First-principles data

We ran r²SCAN on an oxygen divacancy (Va_O–Va_O) in bixbyite scandium sesquioxide (ground-state configuration in each charge state) (remark: not checked against measurements) and found that its relaxation volume in charge state 0 is 0.2 Å3, its (dE_f/dε_∥)_min over orientations, (001) biaxial strain, tension positive, q = 0 is -11 meV/%, its biaxial strain coefficient of the defect formation energy ((001) plane, tensile positive), highest value over all orientations, charge state 0 is 10 meV/%, its strain derivative of the defect formation energy for uniaxial stress along [110] (tensile strain positive), charge state 0, minimum over defect orientations is -20 meV/% and its dE_f/dε for uniaxial stress ∥ [110] (ε > 0 in tension, q = 0, max. over orientations) is 12 meV/%.
We ran DD-r2SCAN on the F-Na pair (F_O–Na_Mg) in magnesium monoxide (ground-state configuration in each charge state) (remark: not checked against measurements) and found that its relaxation volume in charge state 0 is 5.1 Å3, its (dE_f/dε_∥)_min over orientations, (001) biaxial strain, tension positive, q = 0 is -107 meV/%, its biaxial strain coefficient of the defect formation energy ((001) plane, tensile positive), highest value over all orientations, charge state 0 is -68 meV/%, its strain derivative of the defect formation energy for uniaxial stress along [110] (tensile strain positive), charge state 0, minimum over defect orientations is -50 meV/% and its dE_f/dε for uniaxial stress ∥ [110] (ε > 0 in tension, q = 0, max. over orientations) is -32 meV/%.
When interstitial K in beta-Si3N4 in P63/m (in the lowest form on its migration path) is calculated with r²SCAN (remark: not checked against measurements), the defect relaxation volume in charge state +1 at EF = E_VBM is 5.7 Å3 and the relaxation volume in charge state +1 with the Fermi level at the conduction band minimum is 8.0 Å3.
When Mg incorporated on the Si sublattice in 4H-carborundum in P6_3mc (ground-state configuration in each charge state) is calculated with DD-r2SCAN (remark: not checked against measurements), the relaxation volume in charge state 0 is 7.5 Å3, the dE_f/dε for biaxial strain in the (001) plane, tension positive, q = 0 is -153 meV/% and the strain derivative of the defect formation energy under uniaxial tension along [100], charge state 0 is -61 meV/%.
We ran r²SCAN on antisite Ti on the Al sublattice in Al2Ti in Cmmm (site of multiplicity 4 and symmetry m2m, with the a axis shorter than b) and found that its ΔV_rel, 96-site supercell is 3.8 Å3 and its Bader charge of the Ti antisite atom is 0.64 e.
When Zr incorporated on the Al sublattice in α-aluminum(III) oxide in R-3c (ground-state configuration in each charge state) is calculated with DD-r2SCAN (remark: not checked against measurements), the relaxation volume in charge state 0 is 12.0 Å3.
We ran r²SCAN on Br on Al's site in Al in Fm-3m and found that its ΔV_rel, 216-site supercell is 13.8 Å3 and its shortest defect–Al distance is 2.92 Å.
When B at an interstitial site in nickel monoaluminide in Pm-3m is calculated with r²SCAN, the ΔV_rel, 216-site supercell is 12.6 Å3, the shortest defect–Ni distance is 1.79 Å and the QTAIM charge of the B defect atom is -1.80 e.
When Lu incorporated on the Hf sublattice in baddeleyite-type hafnium(IV) oxide (ground-state configuration in each charge state) is calculated with HSE06 (remark: not checked against measurements), the defect relaxation volume in charge state -1 at EF = E_VBM is 5.3 Å3, the relaxation volume in charge state -1 with the Fermi level at the conduction band minimum is 5.3 Å3, the rate of change of the formation energy with equibiaxial tensile strain in (001), charge -1, Fermi level at the top of the valence band is -128 meV/% and the dE^f/dε under [100] uniaxial tension, charge state -1, EF = EV is -68 meV/%.
We ran HSE06 on the vacancy-H pair (Va_O–H_i) in bromellite (beryllium monoxide) (ground-state configuration in each charge state) (remark: not checked against measurements) and found that its defect relaxation volume in charge state -3 at EF = E_VBM is 15.8 Å3, its relaxation volume in charge state -3 with the Fermi level at the conduction band minimum is -8.2 Å3, its rate of change of the formation energy with equibiaxial tensile strain in (001), charge -3, Fermi level at the top of the valence band is -367 meV/%, its strain sensitivity of the defect formation energy under [100] uniaxial tensile stress, signed minimum over orientations (q = -3, Fermi level at VBM) is -187 meV/% and its max. dE_f/dε over orientations (uniaxial stress ∥ [100], tensile ε > 0, q = -3, EF = E_VBM) is -71 meV/%.
When an Al interstitial in Al2Sc in Fd-3m ((Al-Al)_Al dumbbell interstitial, ~⟨01-1⟩ orientation) is calculated with r²SCAN, the ΔV_rel, 96-site supercell is 26.1 Å3.
We ran HSE06 on Cr at an interstitial site in aluminium nitride (lowest-energy state along the hop path) (remark: a rival form or path lies close; not checked against measurements) and found that its defect relaxation volume in charge state +3 at EF = E_VBM is 10.1 Å3 and its relaxation volume in charge state +3 with the Fermi level at the conduction band minimum is 31.1 Å3.
We ran RPBE on the Ag–vacancy pair (Ag_Ti–Va_Ti) in alpha-titanium (lowest-energy state along the hop path) (remark: a rival form or path lies close; the same calculation in PBEsol missed its lab check) and found that its relaxation volume is -6.4 Å3.
When off-center O on Si's site in MoSi2 in I4/mmm is calculated with r²SCAN, the ΔV_rel, 225-site supercell is 0.0 Å3, the shortest defect–Si distance is 1.74 Å, the Δr(O), displacement of the defect atom from the site centre is 0.86 Å and the QTAIM charge of the O defect atom is -1.42 e.
When a substitutional Cd impurity in cubic diamond (carbon) (ground-state configuration in each charge state) is calculated with r²SCAN, the defect relaxation volume in charge state -1 at EF = E_VBM is 15.8 Å3, the relaxation volume in charge state -1 with the Fermi level at the conduction band minimum is 15.0 Å3, the rate of change of the formation energy with equibiaxial tensile strain in (001), charge -1, Fermi level at the top of the valence band is -794 meV/%, the strain sensitivity of the defect formation energy under [110] uniaxial tensile stress, signed minimum over orientations (q = -1, Fermi level at VBM) is -434 meV/% and the max. dE_f/dε over orientations (uniaxial stress ∥ [110], tensile ε > 0, q = -1, EF = E_VBM) is -350 meV/%.
We ran r²SCAN on W incorporated on the Ti sublattice in titanium disilicide in Fddd (axes labelled so that c > b > a) and found that its ΔV_rel, 192-site supercell is -3.1 Å3, its shortest defect–Si distance is 2.56 Å and its QTAIM charge of the W defect atom is 0.14 e.
We ran HSE06 on B incorporated on the Si sublattice in hafnium(IV) silicate in I4_1/amd (ground-state configuration in each charge state) (remark: not checked against measurements) and found that its relaxation volume in charge state 0 is -5.6 Å3.
We ran DD-r2SCAN on Pd incorporated on the Ga sublattice in gallium mononitride (ground-state configuration in each charge state) (remark: not checked against measurements) and found that its relaxation volume in charge state 0 is 5.4 Å3, its dE_f/dε for biaxial strain in the (001) plane, tension positive, q = 0 is -104 meV/% and its strain derivative of the defect formation energy under uniaxial tension along [100], charge state 0 is -35 meV/%.
When the Ga–vacancy pair (Ga_Nb–Va_Nb) in columbium (lowest-energy state along the hop path) is calculated with r²SCAN (remark: the same calculation in PBEsol missed its lab check), the relaxation volume is -11.3 Å3.
We ran RPBE on H at an interstitial site in cobalt metal in P6_3/mmc (ferromagnetic phase, H at its ground-state site, 6 Co in its first shell) (remark: rough, from a coarse k-mesh) and found that its relaxation volume is 1.8 Å3.
We ran HSE06 on a P interstitial in gallium monophosphide (ground-state configuration in each charge state) (remark: not checked against measurements) and found that its relaxation volume in charge state 0 is 21.8 Å3, its (dE_f/dε_∥)_min over orientations, (001) biaxial strain, tension positive, q = 0 is -146 meV/%, its biaxial strain coefficient of the defect formation energy ((001) plane, tensile positive), highest value over all orientations, charge state 0 is -117 meV/%, its strain derivative of the defect formation energy for uniaxial stress along [110] (tensile strain positive), charge state 0, minimum over defect orientations is -118 meV/% and its dE_f/dε for uniaxial stress ∥ [110] (ε > 0 in tension, q = 0, max. over orientations) is 4 meV/%.
When a Zr interstitial in m-zirconium(IV) oxide (ground-state configuration in each charge state) is calculated with DD-r2SCAN (remark: a doubtful state; not checked against measurements), the defect relaxation volume in charge state +4 at EF = E_VBM is 19.8 Å3, the relaxation volume in charge state +4 with the Fermi level at the conduction band minimum is 21.0 Å3, the rate of change of the formation energy with equibiaxial tensile strain in (001), charge +4, Fermi level at the top of the valence band is -199 meV/% and the dE^f/dε under [100] uniaxial tension, charge state +4, EF = EV is -7 meV/%.
When Al at an interstitial site in α-quartz silicon(IV) oxide (lowest-energy state along the hop path) is calculated with r²SCAN (remark: a rival form or path lies close; not checked against measurements), the defect relaxation volume in charge state +3 at EF = E_VBM is -4.7 Å3 and the relaxation volume in charge state +3 with the Fermi level at the conduction band minimum is 40.0 Å3.
We ran HSE06 on H at an interstitial site in monoclinic gallium sesquioxide (lowest-energy state along the hop path) (remark: not checked against measurements) and found that its defect relaxation volume in charge state +1 at EF = E_VBM is 2.9 Å3 and its relaxation volume in charge state +1 with the Fermi level at the conduction band minimum is 10.3 Å3.